The etch step (*O)3SiH + HF(g) + H2O(g) → (*O)2SiHF + *OH + H2O(g) (HF breaking the Si-O back bond, with H2O as the proton's relay) on α-cristobalite SiO2(101) with 4.9 Si-H per 100 Å² (1.63 nm² cell) was studied in HSE06-D3(BJ)//r2SCAN+rVV10 with a ωB97M-V cluster correction (remark: r2SCAN+rVV10 missed its lab check on barriers; a better way to the gas may need less), where its overall E_a (max. rise from any state to a later one, incl. desorption) equals 0.96 eV.
Within harmonic transition-state theory on RPBE//rev-vdW-DF2, the reaction Rh(Cp)* + H* → Rh* + CpH* on Rh(100) (remark: only an estimate, as no saddle converged) is found to have a 200 °C forward rate constant per site at unit coverages, log10(k/s⁻¹) of -10.0, a 300 °C forward rate constant per site at unit coverages, log10(k/s⁻¹) of -6.1, a 400 °C forward rate constant per site at unit coverages, log10(k/s⁻¹) of -3.4 and a log10 of the reverse rate constant in s⁻¹ at 300 °C, per site at unit coverages of 2.3.
the gas-phase dissociative ionization e⁻ + Mn(iPr-amd)2 → Mn(iPr-amd) + iPr-amd⁺ (rearranged) + 2 e⁻ (iPr-amd: N,N'-diisopropylacetamidinato) was studied in r2SCAN-D4//ωB97X-D3(BJ) (remark: not checked against measurements), where its reaction threshold energy from thermochemistry at 0 K equals 9.56 eV.
A surface F atom (bonded to Al; level with the adsorbate-free surface's top heavy atom; one of 2 alike) beside reacted SiH2Cl2 (split into ClH2Si (on Al and F) and Cl (on Al)) on AlN(0001) surface with three F atoms per four surface Al atoms (coverage 1.00 per nm²) was studied in HSE06 ΔSCF on r2SCAN+rVV10 geometries (remark: its lab check passed, but had no case like this; the slab has an unscreened polarization field; the slab's own field lowers the top's lines by roughly 0.55 eV against the substrate's; other products may be lower), where its BE(F 1s) relative to E_vac of the surface prior to adsorption (single-line experimental calibration) equals 690.09 eV.
An O atom (of a hydroxyl; neighbours In at 2.22 Å (which has 5 O), In at 2.26 Å (5 O), In at 2.27 Å (6 O); H at 1.002 Å; 1.0 Å from the defect) at interstitial H (charge +1; as a hydroxyl; nearest metals In at 2.5 Å, In at 2.6 Å, In at 2.7 Å, In at 2.8 Å and Zn at 2.9 Å) in amorphous InZnO_x (In/Zn = 5/1) (1 eV broadening, energy scale calibrated to ZnO's measured peak) was studied in LAK with a full core hole on r2SCAN geometries (remark: such values missed their lab check; a learned potential made the glass), where its O K-edge XANES onset energy at σ = 0.25 Mb equals 532.87 eV, its E_centroid (O K-edge XAS, 528–548 eV) equals 539.48 eV, its X-ray absorption peak energy E_p (O K edge, 1st of 4 peaks) equals 534.8 eV, its energy of the 2nd of 4 peaks in the O K-edge XANES equals 539.3 eV, its photon energy at the 3rd of 4 O K-edge absorption maxima equals 542.0 eV and its energy position of peak 4 of 4 in the O K-edge X-ray absorption near-edge structure equals 546.8 eV.
Si2H6* dissociation to 2 SiH3* on the Si-terminated (112) surface of tetragonal MoSi2 with 16.9 F adatoms per nm² (1.24 nm² cell) was studied in harmonic transition-state theory on r2SCAN+rVV10//rev-vdW-DF2 (remark: the same calculation in rev-vdW-DF2 missed its lab check on clean surfaces' barriers; the surface itself rearranges; the layer rearranges into a higher form than its reference, and a lower one may exist; the layer has a lower arrangement that the search missed; may include a further rebuilding of the surface; only an estimate, as no saddle converged), where its log10 of the reverse rate constant in s⁻¹ at 300 °C, per site at unit coverages equals -15.6.
Within optB88-vdW//rev-vdW-DF2, CH3CHI adsorbed on Ru(0001) precovered with 1.9 (Cp) per nm² (1.59 nm² cell) (remark: the same calculation in rev-vdW-DF2 missed its lab check on clean surfaces; an adsorbed state may be short-lived) is found to have a formation energy (gas-phase references: CH4, HI, H2) of 2.00 eV.
Within DFT (r2SCAN), indium monoarsenide (InAs) [F-43m] (under a constant hydrostatic pressure of 8 GPa, in tension along [111], other stresses relaxed, stress and strain counted from the hydrostatic state) is found to have a volume strain ε_V in tension at ε = 15% of 6.5 %, a volume strain ε_V in tension at ε = 17.5% of 7.8 %, a volume strain ε_V in tension at ε = 20% of 9.1 %, a volume strain ε_V in tension at ε = 22.5% of 10.0 %, a volume strain ε_V in tension at ε = 25% of 10.1 % and a volume strain ε_V in tension at ε = 27.5% of 10.5 %.
The Mn–Ga complex (Mn_i–Ga_Si) in c-elemental silicon (charge +1, spin 5/2, about C3v symmetry, nucleus: Ga with 4 Si at 2.33 to 2.49 Å and 1 Mn at 2.47 Å, part of the defect, 2.47 Å from the atom with the most spin) was studied in hybrid DFT (HSE06) (remark: the isotropic part lacks core polarization), where its Fermi contact term for ⁶⁹Ga equals -16.1 MHz and its b(⁶⁹Ga) (axial hf term, A∥ = a + 2b) equals -2.93 MHz.
a single CuInP2S6-type layer of CuYP2S6 (relaxed from a polar start, dipole pointing up) was studied in r2SCAN+rVV10 (remark: not checked against measurements; another form is lower than the polar one), where its calculated bandgap equals 2.26 eV.
Within DFT (r2SCAN), Br migration by the interstitial mechanism in Ti2N [P42/mnm] (remark: not checked against measurements; the small cell strains the saddle, raising its energy) is found to have a diffusion barrier along [001] without ZPE correction of 0.08 eV and an E_m along [001] (with ZPE) of 0.07 eV.
Within r2SCAN+rVV10, the reaction CoCp(CO)2 → Co(C5H5)(CO)* + CO* (dissociative adsorption) on clean Cu(111) (0.88 nm² cell) (remark: a structure isn't fully relaxed) is found to have a zero-point energy correction to the activation energy from the adsorbed state of -0.02 eV, a zero-point correction to E_TS, with the separated reactants as the zero of energy of -0.06 eV, a change in the pre-reaction adsorption energy on including ZPE of -0.04 eV and a ZPE correction to the reaction energy, separated reactants → product of -0.07 eV.